Computed values

| compound | symmetry | case | functional | remark | result |
|---|---|---|---|---|---|
| Pb3ZrTiSnO9 | #8 | (010)-plane biaxial strain: -1.5% | mBJ | doubtful | average electron effective mass 2.12 m_0 |
| Ca2LaInS4 | #10 | biaxially strained by +2.4% in the (001) plane, cell otherwise fixed | HSE06 | - | theoretical band gap 0.70 eV |
| Ba2GaO4 | #139 | - | r2SCAN | - | V/N 15.3 A^3/atom |
| FeZn6Ga6 | #12 | - | MACE-MPA-0 (machine-learned potential) | doubtful: it relaxed to a cell whose proportions differ from the given one's by over 8% | V/N 15.9 A^3/atom |
| In5PAs4 | R-3m | - | PET-OMAD-S (machine-learned potential) | - | lowest optical-branch frequency at the BZ center (negative for an imaginary mode) 47.68 1/cm |
| Y5AgSe8 | I-4 | - | rev-vdW-DF2 | doubtful: it includes the strain energy of another functional's geometry | ΔHf -1.72 eV atom⁻¹ |
| Mo2Cr3 | #139 | - | SevenNet-0 (machine-learned potential) | without LO-TO splitting | highest Γ-point phonon frequency 237 1/cm |
| Sc3Ag2Cu | #164 | - | PBEsol | - | elastic constant C33 159.2 GPa; elastic constant C44 31.77 GPa; Poisson's ratio (Voigt–Reuss–Hill average) 0.336; aggregate compressional wave velocity VP 4.754 km s⁻¹; transverse acoustic velocity vT in polycrystalline form 2.362 km s⁻¹; Debye temperature from elastic constants 298.6 K |
| NbMoAl6 | #123 | ε_[001] = -4.5%, uniaxial | rVV10 | - | V/N 15.2 A^3/atom |
| BaPtTeS6 | #149 | - | r2SCAN | - | ΔHf -0.55 eV atom⁻¹ |
| TaNbCo3Cu | #160 | - | MACE-MPA-0 (machine-learned potential) | - | compression modulus 229 GPa |
| AgScSe2 | #156 | - | HSE06 | doubtful: it includes the strain energy of another functional's geometry | ΔHf -1.29 eV atom⁻¹ |
| Zr2IrNi3Si4 | #115 | - | PET-OMat-S (machine-learned potential) | - | elastic constant C44 86.04 GPa; Poisson's ratio (Voigt–Reuss–Hill average) 0.318; aggregate compressional wave velocity VP 5.922 km s⁻¹; transverse acoustic velocity vT in polycrystalline form 3.058 km s⁻¹; Debye temperature from elastic constants 421.3 K |
| B4N3Sb | #38 | using the B4N3As cell parameters | v2-sregTM | - | mean density of states in a window of roughly ±0.2 eV centred on EF 0.091 states/eV per atom |
| RbTlIn2ICl3 | Pm | - | HSE12 | - | theoretical smallest direct gap 2.977 eV |
| HRhS2 | #31 | (010)-plane biaxial strain: -1.6% | rev-vdW-DF2 | - | V/N 15.7 A^3/atom |